Computed values

Crystal	Symmetry	Case	Method	Result
ordered ZnSn₀.₅Si₀.₅N₂	#82	-	r2SCAN	calculated smallest direct gap 1.959 eV
Na2BaSiS4	I-42m	-	HSE06	calculated smallest direct gap 3.974 eV
Ca₂Hf₃O₈	#12	+2.25% [100]/[010] shear strain	r2SCAN	calculated smallest direct gap 4.883 eV
ordered Mg₀.₄Cd₀.₆Se₀.₂Te₀.₈	#160	(101̄0) biaxial strain, ε_∥ = +2.4%, ε_⊥ = 0	HSE06	calculated smallest direct gap 1.316 eV; strain energy per atom 10.49 meV per atom; mean in-plane normal stress in the tension-positive convention 2.000 GPa